DFT results

- dissociation of adsorbed OH into H* and O* on Mo(110) at an O precoverage of 10.7 nm⁻², 1.12 nm² cell: harmonic transition-state theory on optB88-vdW//rev-vdW-DF2 (remark: the same calculation in rev-vdW-DF2 missed its lab check on clean surfaces' barriers; the layer rearranges into a lower form than its reference; the layer has a lower arrangement that the search missed) log10 of the backward rate constant in site⁻¹ s⁻¹ at 300 °C and unit coverages -1.8